Computed values

Cu2GaInS2Se2 (Fmm2)
functional: LDA
remark: doubtful: it includes the strain energy of another functional's geometry
ΔH_mix relative to Cu2InGaS4 (I-42m) and Cu2InGaSe4 (I-42m): 6.613 meV/atom